First-principles data

PBE0 run on trigonal CsAgGeF6 in #149 finished: theoretical bandgap = 5.86 eV
HSE06+D3(BJ) run on C4H4TlI3N2 in P-1 finished: theoretical bandgap = 2.91 eV